DFT results

Calculations on the second transition state in the aqueous cleavage of the Si-N bond of Si(NH2)F2-N(SiH3)2 (a cluster model of silicon nitride) by HF with H3O⁺ (3 further explicit waters, etchant at 1 mol/L, its parts already together, associative path; at this point: Si-O forms) with B3LYP-D4/C-PCM yield a distance between the central Si and the leaving N of 1.724 Å, an imaginary frequency magnitude of 72 cm^-1, a silicon–oxygen separation along the forming bond of 2.951 Å and a bond angle between the attacking and departing groups of 174 °. Calculations on the third transition state in the aqueous cleavage of the Si-N bond of Si(OSi(OH)3)(OH)2-NHSiH3 (a cluster model of nitride with silica on it) by acid hydrolysis with H3O⁺ (3 further explicit waters, etchant at 1 mol/L, associative path; at this point: Si-N breaks) with B3LYP-D4/C-PCM yield a distance between the central Si and the leaving N of 2.436 Å and an imaginary frequency magnitude of 189 cm^-1. With B3LYP-D4/C-PCM, we obtain for the sixth transition state in the aqueous cleavage of the Si-N bond of Si(NH2)3-NHSiF3 (a cluster model of silicon nitride) by HF with H3O⁺ (3 further explicit waters, etchant at 1 mol/L, its parts already together, associative path; at this point: Si-N breaks) a distance between the central Si and the leaving N of 2.499 Å and an imaginary frequency magnitude of 83 cm^-1. With B3LYP-D4/C-PCM, we obtain for the second intermediate in the aqueous cleavage of the Si-N bond of Si(NH2)F2-NHSiH3 (a cluster model of silicon nitride) by acid hydrolysis with H3O⁺ (3 further explicit waters, etchant at 1 mol/L, associative path; at this point: adduct) a distance between the central Si and the leaving N of 1.733 Å, an internuclear separation R(Si–O) of the new bond of 1.673 Å and an angle θ between the newly formed bond and the bond to the leaving group (LG) of 124 °.